Calculated properties

| compound | symmetry | system | method | remark | result |
|---|---|---|---|---|---|
| Y4PdGa12 | No. 229 | Ga_Y^0 defect, 34-atom cell | r²SCAN+D3(BJ)-ATM | - | density of states within about 0.4 eV of the Fermi energy 0.285 states/eV per atom |
| CuAl2O4 | I41/amd | Au substituting for Cu, 1 in 4 | MS0 | - | density of states within about 0.4 eV of the Fermi energy 0.195 states/eV per atom; near-EF spin polarization -71.65 %; net spin magnetisation per cell 4 Bohr magnetons; maximum site-projected spin moment 0.758 Bohr magnetons |
| NiSi | No. 59 | Bi_Si defect, 1 in 16 | SG4 | - | density of states within about 0.4 eV of the Fermi energy 0.353 states/eV per atom |
| HfZrIr2W2 | No. 44 | - | PBEsol | - | density of states within about 0.4 eV of the Fermi energy 0.873 states/eV per atom; arithmetic mean of the Voigt and Reuss shear moduli 97.79 GPa; VRH Young's modulus 259.7 GPa; max. Γ phonon freq. (computed cell) 251.6 cm⁻¹; ν_VRH 0.328; polycrystalline longitudinal sound velocity 4.814 km/s |
| ZrAgZnSn | Pmmm | neutral Zr vacancy, 32-atom cell | BEEF-vdW | - | density of states within about 0.4 eV of the Fermi energy 0.449 states/eV per atom |
| Ag12SnSb3 | No. 42 | - | PBEsol | - | density of states within about 0.4 eV of the Fermi energy 0.250 states/eV per atom; mixing energy relative to Ag3Sn and Ag3Sb in the Pmmn structure -2.057 meV atom⁻¹ |
| HfAu2Al | Fm-3m | - | vdW-DF2 | - | density of states within about 0.4 eV of the Fermi energy 0.361 states/eV per atom |
| TiNb2Mo4Al | No. 12 | - | PBEsol | doubtful: the average over energy may be far from the value at the Fermi level itself, and can even change the other way | density of states within about 0.4 eV of the Fermi energy 0.952 states/eV per atom |